Simulation summary

Calculations on an ordered Zr0.75Ti0.25N(100) slab (I4/mmm) (4.5 Å thin film) with r2SCAN+SOC yield a surface energy of 1.5 J/m2.
With DFT (r2SCAN), we obtain for a Cu8Al(110) slab (I4/mmm) (10.8 Å thin film) a surface energy of 1.8 J/m2.
Calculations on a Zr5Ru(110) slab (P4/mmm) (9.2 Å thin film) with r2SCAN+D3(BJ) yield a surface energy of 1.9 J/m2.
With MS-PBEl, we obtain for an AlB2-type yttrium disilicide(10-11) slab (15.7 Å thin film) (remark: doubtful: it includes the strain energy of another functional's geometry) a surface energy of 0.5 J/m2.
With DFT-PBEsol, we obtain for the (110) surface of FeP4 (C2221) (8.9 Å film) a surface energy of 1.4 J/m2.
Calculations on an YSc2Ni3(110) slab (P4/mmm) (9.0 Å thin film) with DFT-PBEsol yield a surface energy of 1.3 J/m2.
Calculations on the (110) surface of Ca5Zn4Ge (P4/mmm) (5.1 Å film) with DFT (r2SCAN) yield a surface energy of 0.7 J/m2.
With WC, we obtain for a LaAu2Ag2(100) slab (I4/mmm) (6.0 Å thin film) (remark: doubtful: it includes the strain energy of another functional's geometry) a surface energy of 1.3 J/m2.
Calculations on a Hf2NbMoC4(11-20) slab (R3m) (4.8 Å thin film) with DFT-PBEsol yield a surface energy of 3.5 J/m2.
Calculations on a LiNi2Si(110) slab (Fm-3m) (9.7 Å thin film) with HISS (remark: doubtful: it includes the strain energy of another functional's geometry) yield a surface energy of 1.3 J/m2.
Calculations on a PtFeO2(11-20) slab (R-3m) (8.3 Å thin film) with DFT-PBEsol (remark: doubtful) yield a surface energy of 1.5 J/m2.
Calculations on a MgSc3Ir2(110) slab (P4/mmm) (8.8 Å thin film) with DFT (r2SCAN) yield a surface energy of 1.5 J/m2.